YAl3N4 in Cm, interstitial B, an ordered alloy
functional: DFT-HSE06
shortest B–N separation, defect charge +2: 1.56 Å